First-principles data

Within HSEsol, the orthorhombic Pt3Mo (110) surface [Pmmm] (4.5 Å film) is found to have a calculated band gap of 0.0 eV.

Within r2SCAN meta-GGA, hexagonal AgAu2Y3Mg3 [P-62m] is found to have a formation enthalpy of -0.6 eV per atom.

tetragonal Co4Fe2CGe2 [I4/mmm] was studied in r2SCAN meta-GGA, where its density of electronic states g(E) within roughly 0.2 eV on either side of the Fermi level equals 0.691 states/eV per atom.

the tetragonal Al3AuY4 (110) surface [P4/mmm] (5.0 Å film) was studied in DFT (PBEsol), where its work function equals 3.2 eV.

The (010) surface of Au2GaSn2 [Cmc21] (19.4 Å film) was studied in r2SCAN meta-GGA, where its work function equals 4.3 eV.

Within optB88-vdW, a V_Sc (q = 0) center (next to 3 C) in trigonal Ga2Sc4CN [P-3m1] (32-atom cell, from the pure elements) (remark: doubtful: it includes the strain energy of another functional's geometry) is found to have a formation energy E_f of 5.3 eV.

Within r2SCAN meta-GGA, monoclinic Ni4PtMn [P2/m] is found to have a calculated band gap of 0.0 eV.

Within r2SCAN meta-GGA, a Cl_S center (site 1 of 3) in triclinic ZrAg2Cs2S3Se [P1] (1 in 12) is found to have a total spin magnetic moment of the cell of 1 μ_B and a maximum atom-resolved spin moment of 0.281 μ_B.

Within r2SCAN meta-GGA, a Ru_Al (q = 0) center in cubic AlRhRuSi [F-43m] (32-atom cell) is found to have an average outward relaxation of the first-neighbor shell around the defect of 0.049 Å and a maximum host-atom displacement Δr_max of 0.094 Å.

Within r2SCAN meta-GGA, an Au_Pd center in tetragonal Ni2PtPdGe2 [P4mm] (1 in 4) is found to have a density of electronic states g(E) within roughly 0.4 eV on either side of the Fermi level of 0.279 states/eV per atom.

the tetragonal ZrY2As3 (110) surface [I4/mmm] (5.6 Å film) was studied in DFT (PBEsol), where its work function equals 3.6 eV.

Within TPSS, a F_Cl center in a sheet of ZrSe2Cl2 (25% F) (remark: doubtful) is found to have an ionization potential of 5.8 eV.